Calculations on the band of the antisymmetric C-H stretch of CH3 bonded to Si (6 modes per cell) at the reacting site before the step O-SiMe3* + SiH2(NEt2)2 → O-SiH2(NEt2)* + SiMe3(NEt2) (earlier: SiMe3(NMe2) binds at O-H and loses NMe2 as HNMe2) on α-cristobalite SiO2(101) slab bearing 4.9 single silanols (≡Si-OH) per square nanometer of surface (supercell cross-section 1.6 nm²) with r2SCAN+rVV10 yield an average length of the stretching bonds of 1.095 Å and a Cartesian spring constant between the bonded atoms along the internuclear axis of 30.0 eV/Å².